Calculated properties

| crystal | system | functional | remark | ⁶⁷Zn quadrupolar coupling constant C_Q [MHz] |
|---|---|---|---|---|
| amorphous InGaZnO₄ quenched at 3 K/ps | Zn atom (bonded to 4 O; 2.91 Å from the defect) (the lower in coupling of 2 such) at an O vacancy holding one H (charge -1; as H on metal; the missing O was bonded to 2 In and 1 Zn; nearest metals Zn at 1.4 Å, Ga at 1.5 Å, In at 2.4 Å, Zn at 2.9 Å and Zn at 3.5 Å) | HSE06 on r2SCAN geometries | such values missed their lab check; a learned potential made the glass; metals trap two of the electrons, and in HSE06 such forms are almost never as stable as charge +1 | 28.0 |